Calculated properties

rubidium nickel tribromide (P63/mmc) was studied in r²SCAN+U+rVV10 shifted to the HSE06 gap, where its long-wavelength refractive index equals 1.88, its optical permittivity ε_opt equals 3.53, its RI at 589 nm equals 1.93, its birefringence in the long-wavelength limit equals 0.026, its Δn at 589 nm equals 0.028 and its Abbe number (ν_d) equals 22.
Within r²SCAN+U shifted to the HSE06 gap, LiFeBO3 (P1) is found to have a long-wavelength refractive index of 1.75, an optical permittivity ε_opt of 3.07, a RI at 589 nm of 1.78, a birefringence in the long-wavelength limit of 0.042, a Δn at 589 nm of 0.042 and an Abbe number (ν_d) of 38.
KB21H18 (C2) was studied in r²SCAN shifted to the HSE06 gap, where its long-wavelength refractive index equals 1.87, its optical permittivity ε_opt equals 3.48, its RI at 589 nm equals 1.90, its birefringence in the long-wavelength limit equals 0.122, its Δn at 589 nm equals 0.135 and its Abbe number (ν_d) equals 33.
Na2Ca2IrO6 (C2/m) was studied in r²SCAN shifted to the HSE06 gap, where its long-wavelength refractive index equals 2.08, its optical permittivity ε_opt equals 4.32, its RI at 589 nm equals 2.31, its birefringence in the long-wavelength limit equals 0.157, its Δn at 589 nm equals 0.251 and its direct absorption edge (α = 1 μm⁻¹) equals 2.41 eV.
Within r²SCAN+U+rVV10 shifted to the HSE06 gap, MnFeCl6 (C2/m) is found to have a long-wavelength refractive index of 2.17, an optical permittivity ε_opt of 4.72, a RI at 589 nm of 2.50, a birefringence in the long-wavelength limit of 0.089, a Δn at 589 nm of 0.062 and a direct absorption edge (α = 1 μm⁻¹) of 1.92 eV.
Within r²SCAN+rVV10 shifted to the HSE06 gap, C12H13N3O4 (Cc) is found to have a long-wavelength refractive index of 1.75, an optical permittivity ε_opt of 3.08, a RI at 589 nm of 1.80, a birefringence in the long-wavelength limit of 0.244, a Δn at 589 nm of 0.276 and an Abbe number (ν_d) of 21.
Within r²SCAN shifted to the HSE06 gap, Ca2SnO4 (Pccn) is found to have a long-wavelength refractive index of 1.85, an optical permittivity ε_opt of 3.42, a RI at 589 nm of 1.88, a birefringence in the long-wavelength limit of 0.019, a Δn at 589 nm of 0.019 and an Abbe number (ν_d) of 40.
CaAg2HgCl6 (R3) was studied in r²SCAN+rVV10 shifted to the HSE06 gap, where its long-wavelength refractive index equals 1.92, its optical permittivity ε_opt equals 3.67, its RI at 589 nm equals 1.97, its birefringence in the long-wavelength limit equals 0.029, its Δn at 589 nm equals 0.033 and its Abbe number (ν_d) equals 21.
Within r²SCAN+U shifted to the HSE06 gap, Mg4NiO5 (C2/m) is found to have a long-wavelength refractive index of 1.76, an optical permittivity ε_opt of 3.11, a RI at 589 nm of 1.78, a birefringence in the long-wavelength limit of 0.002, a Δn at 589 nm of 0.002 and an Abbe number (ν_d) of 53.
Rb3MnSc3S8 (R-3m) was studied in r²SCAN+rVV10 shifted to the HSE06 gap, where its long-wavelength refractive index equals 2.49, its optical permittivity ε_opt equals 6.22, its RI at 589 nm equals 2.65, its birefringence in the long-wavelength limit equals 0.304, its Δn at 589 nm equals 0.398 and its direct absorption edge (α = 1 μm⁻¹) equals 1.51 eV.
Within r²SCAN+U shifted to the HSE06 gap, RaCrP2O7 (P-1) is found to have a long-wavelength refractive index of 1.66, an optical permittivity ε_opt of 2.77, a RI at 589 nm of 1.68, a birefringence in the long-wavelength limit of 0.020, a Δn at 589 nm of 0.021 and an Abbe number (ν_d) of 76.
Within r²SCAN shifted to the HSE06 gap, Li10N3Br (P-6m2) is found to have a long-wavelength refractive index of 2.05, an optical permittivity ε_opt of 4.20, a RI at 589 nm of 2.20, a birefringence in the long-wavelength limit of 0.004, a Δn at 589 nm of 0.017 and a direct absorption edge (α = 1 μm⁻¹) of 2.95 eV.
Tm3CuO6 (P-1) was studied in r²SCAN shifted to the HSE06 gap, where its long-wavelength refractive index equals 2.20, its optical permittivity ε_opt equals 4.83, its RI at 589 nm equals 2.39, its birefringence in the long-wavelength limit equals 0.435, its Δn at 589 nm equals 0.638 and its direct absorption edge (α = 1 μm⁻¹) equals 2.47 eV.
europium(II) borohydride (Fdd2) was studied in r²SCAN shifted to the HSE06 gap, where its long-wavelength refractive index equals 1.67, its optical permittivity ε_opt equals 2.79, its RI at 589 nm equals 1.72, its birefringence in the long-wavelength limit equals 0.033, its Δn at 589 nm equals 0.043 and its Abbe number (ν_d) equals 15.
Within r²SCAN+rVV10 shifted to the HSE06 gap, CsBiMnSe3 (Cmcm) is found to have a long-wavelength refractive index of 2.82, an optical permittivity ε_opt of 7.95, a RI at 589 nm of 3.02, a birefringence in the long-wavelength limit of 0.490, a Δn at 589 nm of 0.403 and a direct absorption edge (α = 1 μm⁻¹) of 1.58 eV.
ZnGa2Te2Se2 (C2) was studied in r²SCAN+rVV10 shifted to the HSE06 gap, where its long-wavelength refractive index equals 2.80, its optical permittivity ε_opt equals 7.87, its RI at 589 nm equals 3.18, its birefringence in the long-wavelength limit equals 0.072, its Δn at 589 nm equals 0.120 and its direct absorption edge (α = 1 μm⁻¹) equals 2.20 eV.